Calculated properties

DFT-PBEsol gives MoNi2(11-20) surface [P6/mmm] (10.1 Å slab) a N(E) within ~0.2 eV of E_F of 1.180 states/eV per atom. DFT-r2SCAN gives the (11-20) surface of MnHgSe2 [R-3m] (10.0 Å film) a N(E) within ~0.2 eV of E_F of 0.241 states/eV per atom, a spin polarization near the Fermi level of 77.30 % and a maximum local spin moment of 3.698 μB. DFT-PBEsol predicts that WMo2Si6(0 0 1) surface [Fmmm] (13.6 Å slab) has a N(E) within ~0.2 eV of E_F of 0.369 states/eV per atom. DFT-PBEsol predicts that Zr3C [R-3m] has a N(E) within ~0.2 eV of E_F of 1.054 states/eV per atom, an average electron speed at the Fermi level of 2.782 10⁵ m/s, a Hill shear modulus of 39.12 GPa, a polycrystalline Young's modulus (Hill) of 105.4 GPa, an elastic stiffness constant C11 of 247.0 GPa and an elastic stiffness constant C12 of 72.73 GPa. HISS gives Ta2Rh2In(1 0 1) surface [I4/mmm] (9.3 Å slab) a N(E) within ~0.2 eV of E_F of 0.525 states/eV per atom. EV93 gives PtAu8(0 0 1) surface [I4/mmm] (6.1 Å slab) (remark: doubtful) a N(E) within ~0.2 eV of E_F of 0.308 states/eV per atom. DFT-HSE06 predicts that Pt3PdNi4(1 1 0) surface [P4mm] (5.7 Å slab) (remark: doubtful: the cells may be in different spin or electronic states, so their differences needn't come from the stated change) has a N(E) within ~0.2 eV of E_F of 0.304 states/eV per atom, a spin polarization near the Fermi level of -34.06 % and a maximum local spin moment of 1.406 μB. DFT-r2SCAN predicts that NiCo2Se4(0 1 0) surface [C2/m] (7.1 Å slab) has a N(E) within ~0.2 eV of E_F of 0.659 states/eV per atom. DFT-HSE06 gives a slab model of the (100) surface of ScZr2Co (roughly 9 angstroms thick, using the ordered phase's crystallographic axes, outermost cobalt atoms replaced by nickel) (remark: doubtful: a missing or small moment may come from starting with too little spin, or none) a N(E) within ~0.2 eV of E_F of 0.789 states/eV per atom. DFT-HSE06 predicts that Ag2Zn2Sn [P4/mbm] has a N(E) within ~0.2 eV of E_F of 0.267 states/eV per atom. DFT-PBEsol gives BaYCo4P4 [P4/mmm] a N(E) within ~0.2 eV of E_F of 0.745 states/eV per atom, a Hill shear modulus of 74.07 GPa, a polycrystalline Young's modulus (Hill) of 184.9 GPa, an elastic stiffness constant C11 of 248.9 GPa, an elastic stiffness constant C12 of 65.86 GPa and an elastic stiffness constant C13 of 82.52 GPa. DFT-HSE06 gives a slab model of the (111) surface of Pd2Ni6N (roughly 8 angstroms thick, using the ordered phase's crystallographic axes, outermost nickel atoms replaced by vanadium) a N(E) within ~0.2 eV of E_F of 0.646 states/eV per atom.